Al2C in R-3m by r2SCAN+D4 → ΔEf -0.03 eV/atom
BaPd3Sb5 in P6/mmm, no. 191 by r²SCAN → ΔEf -0.43 eV/atom
KCaVO4 in Cc, no. 9 by HSE → ΔEf -2.64 eV/atom
HgGa2SiP4 in I-42m, no. 121 by HSE → ΔEf -0.33 eV/atom
Ti4VN3 in C2/m, no. 12 by r²SCAN → ΔEf -1.47 eV/atom
La4AlS3 in Pm-3m, no. 221 by GGA-PBEsol → ΔEf -1.68 eV/atom
Ca2Y2OsIr7 in R3m by r²SCAN → ΔEf -0.64 eV/atom
metaboric acid (HBO2) in R-3m, no. 166 by r2SCAN+U → ΔEf -1.37 eV/atom [experiment: HBO2 (phase not stated): formation enthalpy -794.25 kJ/mol (298.15 K)]